Ca$_{6}$AuZn intermetallic (space group I4/mmm) by r2SCAN -> elastic stiffness constant C$_{11}$ 43.1 GPa, elastic stiffness constant C$_{12}$ 20.1 GPa, elastic stiffness constant C$_{13}$ 16.8 GPa, elastic stiffness constant C$_{33}$ 40.6 GPa, elastic stiffness constant C$_{44}$ 15.9 GPa, elastic stiffness constant C$_{66}$ 19.7 GPa
WFe$_{4}$Pd intermetallic (space group F$\bar{4}$3m) by r2SCAN -> elastic stiffness constant C$_{11}$ 276 GPa, elastic stiffness constant C$_{12}$ 141 GPa, elastic stiffness constant C$_{44}$ 127 GPa